When the Si_Ga-Fe_Ga associate in gallium nitride (GaN) (charge 0, C1 symmetry, local vibrational mode: the 6th highest of 8, in a phonon gap) is calculated with DFT-r2SCAN, the angle of the motion from the c axis (for the defect's Si) is 71 degrees.